compound, space group, functional, result
C10H10CrO5S, P-1, r²SCAN+rVV10, ⟨V_Bader⟩(Cr) 7.8 Å3; ⟨V_Bader⟩(H) 6.6 Å3; ⟨V_Bader⟩(C) 9.9 Å3; ⟨V_Bader⟩(O) 19.7 Å3; ⟨V_Bader⟩(S) 23.9 Å3
CoNi2Pd, R3m, r²SCAN, ⟨V_Bader⟩(Co) 10.9 Å3; ⟨V_Bader⟩(Ni) 11.2 Å3; ⟨V_Bader⟩(Pd) 14.1 Å3
Ba3Rh2H12, P-3m1, r²SCAN, ⟨V_Bader⟩(Ba) 26.9 Å3; ⟨V_Bader⟩(Rh) 17.8 Å3; ⟨V_Bader⟩(H) 9.5 Å3
Tb3O2(SeO3)2Cl, Pnma, r²SCAN, ⟨V_Bader⟩(Tb) 13.7 Å3; ⟨V_Bader⟩(Se) 17.6 Å3; ⟨V_Bader⟩(Cl) 28.4 Å3; ⟨V_Bader⟩(O) 13.6 Å3
LaTaSe3, C2/m, r²SCAN, ⟨V_Bader⟩(La) 21.3 Å3; ⟨V_Bader⟩(Ta) 14.8 Å3; ⟨V_Bader⟩(Se) 28.7 Å3
spinel Y2MgS4, Fd-3m, r²SCAN, ⟨V_Bader⟩(Y) 14.3 Å3; ⟨V_Bader⟩(Mg) 6.9 Å3; ⟨V_Bader⟩(S) 34.4 Å3
Fr2LiMoF6, Fm-3m, r²SCAN+U, ⟨V_Bader⟩(Fr) 32.8 Å3; ⟨V_Bader⟩(Li) 4.1 Å3; ⟨V_Bader⟩(Mo) 12.4 Å3; ⟨V_Bader⟩(F) 14.9 Å3
La3Pt5Si, Imma, r²SCAN, ⟨V_Bader⟩(La) 19.9 Å3; ⟨V_Bader⟩(Pt) 23.5 Å3; ⟨V_Bader⟩(Si) 10.9 Å3
TiV2S4, C2/m, r²SCAN, ⟨V_Bader⟩(Ti) 9.2 Å3; ⟨V_Bader⟩(V) 10.0 Å3; ⟨V_Bader⟩(S) 22.6 Å3
AuNb2S4, P3m1, r²SCAN+rVV10, ⟨V_Bader⟩(Au) 21.1 Å3; ⟨V_Bader⟩(Nb) 12.9 Å3; ⟨V_Bader⟩(S) 21.0 Å3
δ-molybdenum mononitride, P6_3mc, r²SCAN, ⟨V_Bader⟩(Mo) 10.8 Å3; ⟨V_Bader⟩(N) 9.3 Å3
CsPuSeF2, Cmcm, r²SCAN+rVV10, ⟨V_Bader⟩(Cs) 35.2 Å3; ⟨V_Bader⟩(Pu) 20.6 Å3; ⟨V_Bader⟩(Se) 36.9 Å3; ⟨V_Bader⟩(F) 16.8 Å3
Li3US4, P2/c, r²SCAN, ⟨V_Bader⟩(Li) 3.8 Å3; ⟨V_Bader⟩(U) 18.0 Å3; ⟨V_Bader⟩(S) 30.9 Å3
C16H10AgF6N4O2Sb, P-1, r²SCAN+rVV10, ⟨V_Bader⟩(F) 16.2 Å3
TiPd3Au, P-1, r²SCAN, ⟨V_Bader⟩(Ti) 9.7 Å3; ⟨V_Bader⟩(Pd) 16.2 Å3; ⟨V_Bader⟩(Au) 18.7 Å3
UO2(H3PO2)(H2PO2)2, P212121, r²SCAN, ⟨V_Bader⟩(U) 14.4 Å3; ⟨V_Bader⟩(H) 8.5 Å3; ⟨V_Bader⟩(P) 4.8 Å3; ⟨V_Bader⟩(O) 17.1 Å3
Zr4RhPd, Cmmm, r²SCAN, ⟨V_Bader⟩(Zr) 17.2 Å3; ⟨V_Bader⟩(Rh) 24.1 Å3; ⟨V_Bader⟩(Pd) 22.6 Å3
C9H6N6, P-1, r²SCAN+rVV10, ⟨V_Bader⟩(C) 9.0 Å3; ⟨V_Bader⟩(H) 6.4 Å3; ⟨V_Bader⟩(N) 13.6 Å3
Mn2Pd4Au3, C2/m, r²SCAN, ⟨V_Bader⟩(Mn) 11.0 Å3; ⟨V_Bader⟩(Pd) 16.2 Å3; ⟨V_Bader⟩(Au) 18.3 Å3
La4PTeS2, P2/m, r²SCAN+rVV10, ⟨V_Bader⟩(La) 23.1 Å3; ⟨V_Bader⟩(P) 32.8 Å3; ⟨V_Bader⟩(Te) 39.3 Å3; ⟨V_Bader⟩(S) 29.3 Å3
Sc2Rh5InGe2, P4/mbm, r²SCAN, ⟨V_Bader⟩(Sc) 10.9 Å3; ⟨V_Bader⟩(Rh) 19.2 Å3; ⟨V_Bader⟩(In) 16.6 Å3; ⟨V_Bader⟩(Ge) 13.3 Å3
La3GeN, P4/mbm, r²SCAN+rVV10, ⟨V_Bader⟩(La) 24.3 Å3; ⟨V_Bader⟩(Ge) 37.8 Å3; ⟨V_Bader⟩(N) 14.8 Å3
AgIn4GaSe8, P-42m, r²SCAN+rVV10, ⟨V_Bader⟩(Ag) 23.5 Å3; ⟨V_Bader⟩(In) 21.0 Å3; ⟨V_Bader⟩(Ga) 14.9 Å3; ⟨V_Bader⟩(Se) 33.1 Å3
FrLiMgS2, I-4m2, r²SCAN+rVV10, ⟨V_Bader⟩(Fr) 39.9 Å3; ⟨V_Bader⟩(Li) 3.5 Å3; ⟨V_Bader⟩(Mg) 6.2 Å3; ⟨V_Bader⟩(S) 37.9 Å3